Computed values

At the DFT-r2SCAN level, Sr<sub>3</sub>Mg<sub>2</sub>Ag<sub>2</sub>Sb<sub>4</sub> [P-3m1] (at the lattice parameters of Sr<sub>3</sub>Mg<sub>2</sub>Ag<sub>2</sub>As<sub>4</sub>) shows a bulk modulus of 88 GPa.
According to DFT-PBEsol, RaVF<sub>6</sub> [R-3m] has a formation energy of -3.30 eV per atom.
At the r2SCAN-L level, GeTe<sub>2</sub> [I4/mcm] shows a volume of 28.7 Å³ per atom.
According to HSE06+D3(BJ), HfTi<sub>2</sub>S<sub>2</sub>Se<sub>4</sub> [P3m1] (remark: doubtful) has a computed band gap of 0.32 eV.